DFT (r2SCAN) run on amorphous In-Zn oxide (In:Zn = 1:3), Zn atom (bonded to 4 O; 3.38 Å from the defect) at interstitial H (charge -1; as H on metal; nearest metals Zn at 1.6 Å, In at 1.9 Å, Zn at 2.4 Å, Zn at 3.1 Å and Zn at 3.4 Å) (remark: not checked against measurements; a learned potential made the glass; usually not the lowest form at this charge; without the cell's charged background, about 0.2 eV higher per unit of positive charge; with the core hole its sign may differ) finished: initial-state Zn 1s core-level binding energy shift relative to the Zn average in the defect-free film = -0.29 eV, initial-state Zn 1s core-level binding energy shift relative to the same atom in the defect-free structure = -0.41 eV
DFT (r2SCAN) run on a-InGaO (In:Ga = 1:1), O atom (neighbours Ga at 1.87 Å (which has 4 O), In at 2.00 Å (4 O), In at 2.25 Å (5 O); 2.16 Å from the defect) at an O vacancy (charge +2; the missing O was bonded to 3 In and 1 Ga; nearest metals In at 2.3 Å, Ga at 2.4 Å, In at 2.6 Å, In at 2.8 Å and In at 3.8 Å) (remark: not checked against measurements; a learned potential made the glass; without the cell's charged background, about 0.2 eV higher per unit of positive charge; with the core hole its sign may differ) finished: initial-state O 1s core-level binding energy shift relative to the O average in the defect-free film = 0.70 eV, initial-state O 1s core-level binding energy shift relative to the same atom in the defect-free structure = 0.83 eV
hybrid DFT (HSE06) run on alpha-quartz SiO2, Ga-Li pair (Ga_Si–Li_i), most stable geometry for each charge state (remark: not checked against measurements) finished: defect relaxation volume for q = 0 = 16.2 Å^3, biaxial strain coefficient of the formation energy, (001) plane, tensile strain positive, charge state q = 0 = -79 meV/%, rate of change of the formation energy with uniaxial-stress tensile strain along [100], q = 0, lowest value over orientations = -50 meV/%, strain sensitivity of the defect formation energy under [100] uniaxial tensile stress, signed maximum over orientations (q = 0) = -14 meV/%
RPBE//rev-vdW-DF2 run on CH3OH* dissociation to CH2OH* + H* on CO/Rh(211) with 9.4 CO species/nm², surface cell area 1.07 nm² (remark: not checked against measurements) finished: reaction energy with each species adsorbed separately = 1.01 eV
ωB97X-D3(BJ) run on gas-phase formation of W(CH3S)F5 and HF from WF6 and CH3SH by protonolysis finished: W-S distance (new bond, first product) = 2.32 Å, Mayer bond order of the first product's new tungsten–sulfur bond = 1.34, Hirshfeld charge of W in the first product = 0.85 e, length of the newly formed H–F bond in the second product = 0.93 Å, MBO(H–F) for the new bond in the second product = 0.97
harmonic transition-state theory on RPBE//rev-vdW-DF2 run on dissociation of adsorbed AlClI3 into AlClI2* and I* on Al-terminated NiAl(100) finished: log10 of the reverse rate constant in s⁻¹ at 300 °C, per site at unit coverages = 8.2
r2SCAN on HSE06 geometries run on wurtzite AlN, Al-site Ni, charge -2, spin 1/2, about Cs symmetry, nucleus: Ni with 4 N at 2.06 to 2.18 Å, part of the defect and with the most spin finished: spin density integrated over the atom's Voronoi cell = 0.954 electrons
r2SCAN ΔSCF on r2SCAN+rVV10 geometries run on amorphous InGaZnO4 with 6.9 OH per nm², surface O atom (bonded to Ga and In; 1.2 Å below the adsorbate-free surface's top heavy atom) beside the adsorbed product of the step O-H* + O-AlMe(OiPr)* → (O)2Al(OiPr)* + CH4 (earlier: AlMe2(OiPr) monomer binds at O-H and loses Me as CH4), coverage 0.86 per nm² (remark: its lab check passed, but had no case like this; one small patch, and a learned potential made the glass; the surface is metastable, as it has a lower form; the product may have lower forms) finished: O 1s core ionization energy (relative to the vacuum level of the surface with no adsorbate, calibrated using one experimental peak) = 533.93 eV, O 1s BE shift from the substrate signal = -0.61 eV, initial-state contribution to the substrate-referenced oxygen 1s binding-energy shift = -0.84 eV, relaxation contribution to the O 1s chemical shift with respect to the substrate peak = 0.23 eV
HSE06 on r2SCAN geometries run on a-GaZnO (Ga:Zn = 1:1), O atom (bonded to 2 Ga and 2 Zn; 3.97 Å from the defect) at interstitial H (charge +1; as a hydroxyl; nearest metals Ga at 2.4 Å, Zn at 2.5 Å, Ga at 2.6 Å, Zn at 3.1 Å and Zn at 3.1 Å) (remark: such values missed their lab check; a learned potential made the glass; includes a lasting rearrangement of the glass) finished: C_Q (e²qQ/h) of ¹⁷O = 2.46 MHz
ωB97X-D3(BJ) run on gaseous Cr(CO)4(NCMe), name: (acetonitrile)tetracarbonylchromium finished: Hirshfeld charge on Cr = 0.28 e, least positive net Hirshfeld charge on one coordinated CO = -0.15 e, highest sum of the C and O Hirshfeld charges within one carbonyl ligand = -0.08 e, Hirshfeld charge on the acetonitrile ligand = 0.19 e
PBEsol at r2SCAN's lattice run on B4 ZnO, N-Sn pair (N_O–Sn_Zn), charge +1, Cs symmetry, local vibrational mode: the only one found about its light atoms, mainly a stretch of Sn-N (remark: its lab check passed, but had no case like this) finished: harmonic wavenumber = 693 1/cm
HSE06 on r2SCAN geometries run on a-InZnO (In:Zn = 1:1), O atom (bonded to 2 In and 2 Zn; 3.10 Å from the defect) at an O vacancy (charge 0; the missing O was bonded to 1 In and 2 Zn; nearest metals Zn at 1.4 Å, Zn at 1.7 Å, In at 1.9 Å, Zn at 3.4 Å and Zn at 3.5 Å) (remark: such values missed their lab check; a learned potential made the glass) finished: C_Q (e²qQ/h) of ¹⁷O = 1.88 MHz
one-shot HSE06 on r2SCAN+rVV10 orbitals and geometries run on m-HfO2 (-111) slab in vacuum (P21/c, 6 cation layers), adsorbate 2 H2O on each face, 2 Y on Hf site(s) and 1 O vacancy per 44 Å² surface cell, dopants centred in the film (remark: not checked against measurements) finished: solution energy relative to bixbyite Y2O3 and monoclinic HfO2 = 0.786 eV per Y
r2SCAN+rVV10 run on short-circuited Ru(0001)/Hf0.5Zr0.5O2(111)/Ru(0001) capacitor with a polar Pca2_1 film, 6 cation planes thick, ordered alloy, hcp Ru strained to fit the film, abrupt single-domain model, polarization counted from cubic fluorite, with Mo in place of all the outermost cations and 1 O added for each outermost cation at its top interface, polarized toward the top interface, at the interface that the polarization points toward (remark: not checked against measurements; the film became distorted at an interface; the film reconstructed here) finished: height of the first electrode layer above the film's outermost cations = 3.21 Å, first-layer buckling of the electrode = 0.10 Å, σ_Bader (electrode half next to the interface) = 4.18 e/nm², mean O Bader charge (outermost O sites of the film) = -0.91 e, maximum protrusion of film oxygen beyond the film's outermost cations = 1.35 Å
DD-r2SCAN run on ZnTe [No. 216], Zn-site Bi, most stable geometry for each charge state (remark: not checked against measurements) finished: P_min (q = 0), lowest principal value of the elastic dipole tensor Pij (P > 0 for expansion) = 6.9 eV, middle principal value of the elastic dipole tensor Pij at q = 0 (positive = expands the crystal) = 9.9 eV, highest principal component of the elastic dipole tensor, P_max (charge state 0, positive for expansion of the host) = 9.9 eV
harmonic transition-state theory on r2SCAN+rVV10//rev-vdW-DF2 run on elementary step SiHCl3* → SiHCl2* + Cl* on CoSi2(111) (Si termination) with 1,4-diisopropyl-1,4-diazabutadiene pre-adsorbed at 0.7 per nm², 1.49 nm² cell, iPr-dad: 1,4-diisopropyl-1,4-diazabutadiene (remark: the same calculation in rev-vdW-DF2 missed its lab check on clean surfaces' barriers) finished: log10(kf/s⁻¹) at 200 °C = 3.8, log10(kf/s⁻¹) at 300 °C = 5.2, log10(kf/s⁻¹) at 400 °C = 6.2, log10 of the reverse rate constant in s⁻¹ at 300 °C, per site at unit coverages = -4.2, log10(reaction probability per collision from the gas) at 300 °C, site blocking by the layer ignored = -6.6